DFT results

Formula	Space group	Functional	Result
Y10In3As3	P-62m	r2SCAN	electron population outside the atomic regions per formula unit 0.46
NaMnCrCl6	P-31c	r2SCAN+U	n-type DOS effective mass 14 m_e; CB effective density of states at 300 K 1.3e+21 cm⁻³; energy offset of the next same-spin conduction band 0.00 eV; E_CBM(opposite spin) − E_CBM 1.27 eV; hole effective mass 7.8 m_e; hole DOS effective mass 6.1 m_e
C14H12BF2NO2	Cc	r2SCAN+rVV10	energy spacing of the two uppermost valence bands 0.00 eV
NiRhCuGe	F-43m	r2SCAN	L* value 74; CIELAB red-green coordinate a* 4; colour coordinate b* 0.00; C*_ab 4